Calculations on Pr2TiO5 (Pnma) with Boltzmann equation in r2SCAN yield an off-diagonal fraction κ_OD/κ_L at room temperature (BTE, r2SCAN) of 10.93 % and a mean relative spectral width of the phonon modes at room temperature from Boltzmann transport theory at the r²SCAN level of 2.76 %. With Meep, on r2SCAN, we obtain for Sc3Pd5 (Cmcm) a contrast of the reticle's dense line/space pattern of 92.2 % and a two-pitch best-focus delta of the mask of 13.5 nm. Calculations on Ho2Tm2Ir3 (R-3m) with Meep, on r2SCAN yield a contrast of the reticle's dense line/space pattern of 93.3 % and a two-pitch best-focus delta of the mask of 7.2 nm. Calculations on ordered Hf0.5Zr0.5Mo2 (F-43m) with r²SCAN yield a bulk elastic modulus of 201 GPa. Calculations on KCuMg3V3O12 (C2/c) with r2SCAN+U yield a largest local moment of 0.67 Bohr magnetons, a magnetization of 0.00 T and an energetic preference for ferromagnetism over the lowest-lying alternative ordering of -0.5 meV per magnetic atom. With r²SCAN, we obtain for Pa2Pd2Sn (Cmmm) a total magnetic moment per atom of 0.0 μB per atom. Calculations on CdAlSbTe (R3m) (temperature: 300, carriers: holes, doping: 19) with r²SCAN yield an effective PO phonon energy ħω_PO of 23 meV and a longitudinal elastic constant supplied to AMSET of 77 GPa. With r²SCAN, we obtain for CsCr2Se4 (P2/m) a bulk elastic modulus of 34 GPa. Calculations on CuAu-ordered Ga0.5Al0.5As with HSE yield a calculated smallest valence-to-conduction band separation at the same k-point of 1.91 eV and a calculated band gap including spin-orbit coupling of 1.73 eV. Calculations on MgCdZn2Se4 (I-4) (temperature: 300) with Boltzmann equation in r2SCAN+rVV10 yield an isotropic average of the lattice thermal conductivity tensor at room temperature (Boltzmann transport, r2SCAN meta-GGA) of 7.02 W/mK, a smallest principal value of the lattice thermal conductivity tensor at room temperature from the Boltzmann transport equation with r²SCAN of 6.59 W/mK, a r2SCAN Boltzmann-transport lattice thermal conductivity anisotropy (highest/lowest direction) at room temperature of 1.10, a mean relative phonon linewidth at room temperature (dispersion-corrected r2SCAN) of 1.2 % and an off-diagonal fraction κ_OD/κ_L at room temperature (BTE, r2SCAN) of 1.36 %. Calculations on YGe3 (Cmcm) (wavelength: 633, thickness: 10) with GGA-PBEsol yield a minimum principal-axis plasma energy ħω_p,min of 3.03 eV, an ω_p,mid/ω_p,max (principal values) of 0.95, a power reflection coefficient at 633 nm of 67 %, a LSPR quality factor −ε′/ε″ (λ = 633 nm) of 0.42, a CIE 1976 lightness (L*) of 84 and a color coordinate a* of -1. Calculations on WMoO4 (Cmmm) with derived from Berry phases for the Born charges (r2SCAN+U) yield a maximum principal value of the tungsten Born effective charge tensor of 8.95 e. With r²SCAN, we obtain for the (111) MgPd2Sb surface (Fm-3m) a γ_surf of 1.0 J/m². With r²SCAN, we obtain for the (010) NdFeGe2 surface (P21/m) a workfunction of 4.0 eV. Calculations on hafnium silicon selenide (P4/nmm) with Ziman's formula (on r2SCAN's electron-phonon coupling, with PBEsol's spin-orbit correction) yield a d ln ρ_e-ph/dT at room temperature (r2SCAN, SOC-corrected where applicable) of 0.395 % per K. Calculations on Li2PdO2 (Immm) with Boltzmann equation in r2SCAN+rVV10 yield an off-diagonal fraction κ_OD/κ_L at room temperature (BTE, r2SCAN) of 0.96 %, a r2SCAN Boltzmann-transport lattice thermal conductivity anisotropy (highest/lowest direction) at room temperature of 2.79, a smallest principal value of the lattice thermal conductivity tensor at room temperature from the Boltzmann transport equation with r²SCAN of 14.45 W/mK, a mean relative spectral width of the phonon modes at room temperature from Boltzmann transport theory at the r²SCAN level of 1.65 % and an isotropic average of the lattice thermal conductivity tensor at room temperature (Boltzmann transport, r2SCAN meta-GGA) of 24.15 W/mK. With Boltzmann equation in r2SCAN+U, with Hf's mass set to 91.2, we obtain for CrHf2O6 (P-1) (temperature: 300, mass of: Hf, mass: 91.2) (remark: without scattering by spins) a κ_ph along b (300 K, Peierls–Boltzmann equation, r²SCAN+U, mass substitution on one element) of 11.31 W/mK and a c-axis lattice thermal conductivity at room temperature from the Boltzmann transport equation in r2SCAN+U with the atomic mass of one element modified of 12.43 W/mK. Calculations on MnTiSe4 (P2/m) with r²SCAN yield a TDDFT absorption depth at 30.4 nm of 59.7 nm, a TDDFT absorption depth at 58.4 nm of 17.7 nm, a reflectance at a wavelength of 30.4 nm from time-dependent density functional theory of 0.06 % and a reflectance at a wavelength of 58.4 nm from time-dependent density functional theory of 11.2 %. With r²SCAN, we obtain for Hf6Co16Ge7 (Fm-3m) a density of 11.02 g/cm^3, an energy relative to competing phases of 23 meV per atom, a crystal binding energy relative to isolated atoms of 5.25 eV atom⁻¹ and a DOS(E_F) of 0.38 per eV per atom. Calculations on Ho6PuO12 (R-3) with r²SCAN yield a shear modulus G of 49 GPa and an elastic modulus (E) of 133 GPa. With r2SCAN+U, we obtain for NaNi2IO6 (R3) (remark: without scattering by spins) a r2SCAN+U phonon thermal conductivity in the a direction at room temperature from Boltzmann transport theory of 7.26 W/mK, a lattice thermal conductivity along the b axis at room temperature (BTE, r2SCAN+U) of 7.26 W/mK, a phonon thermal conductivity in the c direction at room temperature from the BTE with r2SCAN+U force constants of 6.19 W/mK, a largest principal value of the r2SCAN+U BTE lattice thermal conductivity tensor at room temperature of 7.26 W/mK and a κ_l,avg (300 K, isotopically pure, BTE, r²SCAN+U) of 6.93 W/mK. Calculations on Ag2MgSiSe4 (Pc) (temperature: 600, bands: hse06, carriers: electrons, doping: 19) with strained cells' levels (r2SCAN, without spin-orbit coupling) yield an electron deformation potential of 4.4 eV. Calculations on the (101) Sn2Te3 surface (Pnma) with r²SCAN yield a workfunction of 4.8 eV. Calculations on ScPdZn (Cmcm) with r²SCAN yield a shear modulus G of 46 GPa and an elastic modulus (E) of 122 GPa. With r2SCAN, quasi-harmonic to first order, we obtain for NiMnFeS4 (Imma) an α_V/3 at room temperature (r2SCAN) of 10.4 ppm/°C, a r²SCAN mean coefficient of linear thermal expansion (CLTE) between 300 and 1000 K of 11.4 ppm/°C, an average Grüneisen parameter at room temperature (r2SCAN) of 1.14 and an α_V B_T (300 K, r²SCAN) of 2.53 MPa/K. With Boltzmann equation in r2SCAN+rVV10, we obtain for Sc3SbTe3 (Pm-3m) (temperature: 300) (remark: without scattering by electrons; metallic, and in good metals electrons carry most of the heat; the lattice part leaves out scattering by electrons, so may be too high) an average lattice thermal conductivity at room temperature (r2SCAN+rVV10) of 8 W/mK, a smallest principal value of the lattice thermal conductivity tensor at room temperature from the Boltzmann transport equation with r²SCAN of 8.00 W/mK and a r2SCAN Boltzmann-transport lattice thermal conductivity anisotropy (highest/lowest direction) at room temperature of 1.00. Calculations on ZrIrGe (Pnma) with r²SCAN yield a density of 11.75 g/cm^3, an energy relative to competing phases of -96 meV per atom, a crystal binding energy relative to isolated atoms of 6.53 eV atom⁻¹ and a DOS(E_F) of 0.58 per eV per atom. Calculations on the (110) Al2TeSe2 surface (Cc) with r2SCAN+rVV10 (remark: may be polar) yield a γ_surf of 0.4 J/m². Calculations on Sc3SnB (Pm-3m) with Meep, on r2SCAN+rVV10 yield a contrast of the reticle's dense line/space pattern of 93.3 % and a two-pitch best-focus delta of the mask of 13.1 nm. Calculations on Zr2(PO4)2(SeO4) (Pc) with r2SCAN+rVV10 yield a total magnetic moment per atom of 0.0 μB per atom. With HSE, we obtain for NaAg3O2 (Ibam) a calculated band gap of 1.8 eV. With AMSET without the carriers' screening of phonons (r2SCAN's bands fitted to HSE06's, with spin-orbit coupling), we obtain for tetragonal chalcocite (cuprous sulfide) a fraction of electron scattering due to polar phonons in the pure crystal at room temperature of 93 %, a best-to-worst-axis S²σ ratio at room temperature from AMSET, at the electron concentration that maximizes the best-axis S²σ of 1.0, a peak n-type thermoelectric power factor S²σ at room temperature along the most favorable axis, from AMSET of 9.2 μW/(cm K²), an n-type electrical conductivity from AMSET at a carrier density of 10¹⁹ cm⁻³ and T = 300 K of 326 S/cm and a μ_n from AMSET at room temperature and 10¹⁹ electrons/cm³ of 203 cm2/V·s.